First-principles data

When a free-standing HfO$_2$ slab (parent phase: non-polar orthorhombic Pbcn, orientation: (001), cation layers: 6) (indexing cell 4.9 Å × 5.7 Å × 5.2 Å, H$_2$O uptake of 1 per 28 Å² per side) is calculated with r2SCAN+rVV10 (remark: not checked against measurements; sensitive to the arrangement of H; the k-mesh can miss a band edge), the mean IE of the two faces is 6.50 eV, the E$_{ea}$ averaged over the two sides is 1.61 eV and the calculated E$_{gap}$ (counting any surface states) is 4.88 eV.
When a free-standing (101) slab of polar orthorhombic (Pca21) ZrO$_2$ with 8 cation layers (polar axis: c, biaxial strain: +1.5%, adsorbates: none) is calculated with r2SCAN+rVV10 (remark: not checked against measurements; it may have no barrier to the lower form; only metastable; the k-mesh can miss a band edge), the ionization potential E$_{vac}$ − E$_{VBM}$ at the positively polarized surface is 5.39 eV, the ionization potential (IP) of the negative polar face is 6.65 eV, the electron affinity (positive polarization face) is 1.93 eV, the E$_{vac}$ − E$_{CBM}$ at the negative polar face is 3.18 eV and the calculated E$_{gap}$ (counting any surface states) is 3.47 eV.
We ran r2SCAN+rVV10 on a free-standing Hf$_{0.5}$Zr$_{0.5}$O$_2$ slab (parent phase: monoclinic P21/c, orientation: (001), cation layers: 6) (Hf and Zr planes interleaved one by one, +3% applied biaxial strain, both faces bare) (remark: not checked against measurements; the k-mesh can miss a band edge) and found that its mean IE of the two faces is 7.12 eV, its E$_{ea}$ averaged over the two sides is 3.05 eV and its calculated E$_{gap}$ (counting any surface states) is 4.06 eV.